DFT results

HSE06 on r²SCAN geometries gives 4H-SiC (P63mc) with Tl on 2.78% of the C sites (1.3×10²¹ cm⁻³) (periodic array of neutral dopants, site beside 4 Si (hexagonal), at the undoped r2SCAN lattice, site symmetry 3m, no spin-orbit coupling) (remark: not checked against measurements; another form is close in energy, and other methods may prefer it) a calculated mean energy of the second-lowest majority-spin impurity band in the gap (above the valence band edge) of 1.56 eV, a calculated bottom of the second-lowest majority-spin impurity band in the gap (above the valence band edge) of 1.33 eV, a calculated top of the second-lowest majority-spin impurity band in the gap (above the valence band edge) of 2.23 eV, a filling of the second-lowest majority-spin impurity band in the gap of 100 %, a share on Tl of the second-lowest majority-spin impurity band in the gap of 30 % and a share on Tl's neighbors of the second-lowest majority-spin impurity band in the gap of 25 %.

r²SCAN gives Mn-doped ZnO (P63mc, 6.25% of Zn sites substituted, 2.6×10²¹ cm⁻³) (neutral dopants in a periodic supercell, undoped r2SCAN lattice parameters, without SOC) (remark: not checked against measurements; the valence band edge is ill-defined) a calculated mean energy of the second-lowest majority-spin impurity band in the gap (above the valence band edge) of 0.87 eV, a calculated bottom of the second-lowest majority-spin impurity band in the gap (above the valence band edge) of 0.58 eV, a calculated top of the second-lowest majority-spin impurity band in the gap (above the valence band edge) of 1.13 eV, a filling of the second-lowest majority-spin impurity band in the gap of 100 %, a share on Mn of the second-lowest majority-spin impurity band in the gap of 68 % and a share on Mn's neighbors of the second-lowest majority-spin impurity band in the gap of 23 %.